Task: estimate the HSE06 result for Pt on Ti's site in tetragonal BaTiO3 [P4mm] (remark: the perfect host is probably unstable at 0 K; this charge state isn't settled).
Answer: closest platinum–oxygen distance, charge state +4 1.88 Å, displacement of Pt from the lattice site in charge state +4 0.16 Å, closest platinum–oxygen distance, charge state +2 1.86 Å, displacement of Pt from the lattice site in charge state +2 0.18 Å, closest platinum–oxygen distance, charge state +1 1.95 Å and displacement of Pt from the lattice site in charge state +1 0.17 Å